{"compound": "tetragonal ordered Cs1.5Rb0.5Se", "space_group": "#122", "method": "DFT (r2SCAN)", "calculated band gap [eV]": 2.15}
{"compound": "Cu2UF6", "space_group": "P321", "method": "DFT (r2SCAN)", "remark": "doubtful: so small a gap may close between the k-points", "calculated band gap [eV]": 0.02}
{"compound": "rhombohedral BiSb3S3", "space_group": "#166", "system": "-1% biaxial strain in the (0001) plane", "method": "DFT (r2SCAN)", "density of states within about 0.4 eV of the Fermi level [states/eV per atom]": 0.085}
{"compound": "tetragonal NbVO5", "space_group": "#129", "system": "-1% uniaxial strain along [001]", "method": "hybrid DFT (HSE06)", "calculated smallest direct gap [eV]": 3.035}
{"compound": "hexagonal LaNiAl", "space_group": "#187", "method": "hybrid DFT (HSE06)", "remark": "doubtful: it includes the strain energy of another functional's geometry", "energy of formation [eV/atom]": -0.41}
{"compound": "triclinic C12H10P2Te2", "space_group": "#1", "system": "at 2 GPa", "method": "DFT (LDA)", "mean electron mass [m_e]": 2.20}
{"compound": "monoclinic BiSbSTe2", "space_group": "#8", "method": "LAK", "density of states within about 0.2 eV of the Fermi level [states/eV per atom]": 0.077}
{"compound": "CuCNS", "space_group": "P63mc", "system": "-4.5% uniaxial strain along [11-20], other dimensions held", "method": "DFT (PBEsol)", "mean electron mass [m_e]": 0.73}